Calculated properties

Formula  Space group  Theory  Result
IrN2Ti4  Cmcm, orthorhombic  DFT-r2SCAN  interband ε2 (0.5 eV) 57; interband ε2 (0.75 eV) 46; interband ε2 (1 eV) 26; interband ε2 (1.25 eV) 28; interband ε2 (1.5 eV) 27; interband ε2 (2 eV) 26
La2Zn2InGa  P3m1  DFT-r2SCAN  interband ε2 (0.5 eV) 6.5; interband ε2 (0.75 eV) 23; interband ε2 (1 eV) 43; interband ε2 (1.25 eV) 45; interband ε2 (1.5 eV) 40; interband ε2 (2 eV) 21
Ti2Pd9Pt  P4/mmm  DFT-r2SCAN  interband ε2 (3 eV) 20; interband ε2 (5 eV) 5.6
CrMoSi4  C2/m, monoclinic  DFT-r2SCAN  interband ε2 (0.5 eV) 4.4; interband ε2 (0.75 eV) 5.3; interband ε2 (1 eV) 7.2; interband ε2 (1.25 eV) 7.3; interband ε2 (1.5 eV) 7.6; interband ε2 (2 eV) 9.2
IrNiY2  Amm2, orthorhombic  DFT-r2SCAN  interband ε2 (3 eV) 12; interband ε2 (5 eV) 6.5
Ag2Au3Zn2  Immm  DFT-r2SCAN  interband ε2 (0.5 eV) 75; interband ε2 (0.75 eV) 46; interband ε2 (1 eV) 27; interband ε2 (1.25 eV) 18; interband ε2 (1.5 eV) 13; interband ε2 (2 eV) 10
NbPt2Cu  P4/mmm  DFT-r2SCAN  interband ε2 (0.5 eV) 57; interband ε2 (0.75 eV) 34; interband ε2 (1 eV) 33; interband ε2 (1.25 eV) 36; interband ε2 (1.5 eV) 34; interband ε2 (2 eV) 24
CeN2Pr  R-3m, rhombohedral  DFT-r2SCAN  interband ε2 (3 eV) 5.5; interband ε2 (5 eV) 3.3
LaSn6Y  P4/mmm, tetragonal  DFT-r2SCAN  interband ε2 (0.5 eV) 90; interband ε2 (0.75 eV) 43; interband ε2 (1 eV) 46; interband ε2 (1.25 eV) 39; interband ε2 (1.5 eV) 30; interband ε2 (2 eV) 23
YPd3B  P4mm  DFT-r2SCAN  interband ε2 (3 eV) 11; interband ε2 (5 eV) 6.8
Mn5Si  P4/mmm, tetragonal  DFT-r2SCAN  interband ε2 (3 eV) 15; interband ε2 (5 eV) 9.3
InPo2Y  R-3m, rhombohedral  r²SCAN+rVV10  interband ε2 (3 eV) 21; interband ε2 (5 eV) 6.3
Ni5Si2Sr  Immm, orthorhombic  DFT-r2SCAN  interband ε2 (0.5 eV) 68; interband ε2 (0.75 eV) 51; interband ε2 (1 eV) 40; interband ε2 (1.25 eV) 30; interband ε2 (1.5 eV) 25; interband ε2 (2 eV) 16
NaCl-type americium antimonide  -  r²SCAN+rVV10  interband ε2 (3 eV) 5.5; interband ε2 (5 eV) 9.9
RuRh2Pt  P4/mmm  DFT-r2SCAN  interband ε2 (0.5 eV) 251; interband ε2 (0.75 eV) 143; interband ε2 (1 eV) 103; interband ε2 (1.25 eV) 65; interband ε2 (1.5 eV) 46; interband ε2 (2 eV) 32
Ta12Sn3As  Pmmm  DFT-r2SCAN  interband ε2 (3 eV) 18; interband ε2 (5 eV) 13
Ag3Ca4Si  R-3m, rhombohedral  DFT-r2SCAN  interband ε2 (0.5 eV) 32; interband ε2 (0.75 eV) 21; interband ε2 (1 eV) 33; interband ε2 (1.25 eV) 37; interband ε2 (1.5 eV) 18; interband ε2 (2 eV) 7.6
Ag5Se2Te2  C2/m, monoclinic  r²SCAN+rVV10  interband ε2 (3 eV) 9.4; interband ε2 (5 eV) 8.2
AgCaGa  P-6m2, hexagonal  DFT-r2SCAN  interband ε2 (3 eV) 4.9; interband ε2 (5 eV) 5.6
LaPtP  P63/mmc  DFT-r2SCAN  interband ε2 (3 eV) 10; interband ε2 (5 eV) 6.9
NbTa4Ti2  P-1, triclinic  DFT-r2SCAN  interband ε2 (0.5 eV) 167; interband ε2 (0.75 eV) 83; interband ε2 (1 eV) 41; interband ε2 (1.25 eV) 24; interband ε2 (1.5 eV) 17; interband ε2 (2 eV) 12
Ti2CuAl  P4/mmm  DFT-r2SCAN  interband ε2 (0.5 eV) 60; interband ε2 (0.75 eV) 37; interband ε2 (1 eV) 26; interband ε2 (1.25 eV) 20; interband ε2 (1.5 eV) 17; interband ε2 (2 eV) 15
Ba2In17  R-3m, rhombohedral  DFT-r2SCAN  interband ε2 (3 eV) 7.1; interband ε2 (5 eV) 1.5
Ag4Ca2In3  Cmce, orthorhombic  DFT-r2SCAN  interband ε2 (0.5 eV) 89; interband ε2 (0.75 eV) 61; interband ε2 (1 eV) 50; interband ε2 (1.25 eV) 34; interband ε2 (1.5 eV) 19; interband ε2 (2 eV) 11